DFT results

DFT-PBEsol gives ZrTiO₄ (zirconium titanate) [C2/m, #12] a shortest nearest-neighbor distance of 1.924 Å.
DFT-PBE gives baddeleyite-type titanium(IV) oxide [P2₁/c, #14] a shortest nearest-neighbor distance of 1.868 Å.
DFT-PBEsol predicts that Al₆AuLa₂Pt [Cm, #8] has a shortest nearest-neighbor distance of 2.444 Å.
DFT-PBE gives Ge₂SnTe₃ [Cm, #8] a shortest nearest-neighbor distance of 2.847 Å.